Simulation summary

Formula; Symmetry; Case; Theory; Formation enthalpy [eV]
orthorhombic NdNiAl4; Cmcm; neutral vacant nickel site (VNi), at the Ni-rich extreme; r²SCAN; 2.12
V5Si3; I4/mcm; neutral V vacancy, site 16k at 0.07 0.22 0, V-rich; r²SCAN; 2.98
orthorhombic MoCoB; Pnma; neutral vacant boron site (VB), at the B-rich extreme; r²SCAN; 2.86
NiB; Cmcm; neutral Ni vacancy, Ni-rich; r²SCAN; 1.75
trigonal Bi2Mg4O9; P-3c1; neutral vacant magnesium site (VMg), 4d position, fractional coordinates 1/3, 2/3, 0.31, magnesium-rich environment; r²SCAN; 9.51
orthorhombic GeSe2; Fdd2; neutral vacant germanium site (VGe), 16b position, fractional coordinates (0.12, 0.14, -0.02), germanium-rich conditions; r2SCAN+rVV10; 1.64
trigonal InGeS3; P-31m; neutral vacant sulfur site (VS), at the S-rich extreme; r2SCAN+rVV10; 1.69
rhombohedral Sr3ScRhO6; R-3c; neutral vacant strontium site (VSr), at the Sr-rich extreme; r²SCAN; 6.67
tetragonal CaCu2Si2; I4/mmm; neutral vacant silicon site (VSi), at the Si-rich extreme; r²SCAN; 2.08
W5N6; P63/mcm; neutral W vacancy, site 4d at 1/3 2/3 0, W-rich; r²SCAN; 0.74
orthorhombic SbAsSe3; Pnma; neutral vacant selenium site (VSe), 4c site (0.17, 0.25, 0.97), under Se-rich conditions; r2SCAN+rVV10; 1.38
tetragonal YZnAsO; P4/nmm; neutral vacant arsenic site (VAs), at the As-rich extreme; r²SCAN; 2.36